Computed values

magnesium lead tin sulfide (MgPbSnS3) in P3m1 by HSE06 -> calculated band gap 0.56 eV
Zn2SnSiP4 in I-4 by r²SCAN -> formation energy -0.33 eV/atom
YZn2In intermetallic in Cmcm by PET-OMAD-S (machine-learned potential) (remark: without LO-TO splitting) -> highest zone-center phonon frequency 208 cm-1
Fe4Co4PtNi intermetallic in Amm2, uniaxial strain ε = -4.5% along [001] by PBEsol -> longest distance from Fe to its first shell of neighbours 2.553 Å, mean transverse strain 1.784 %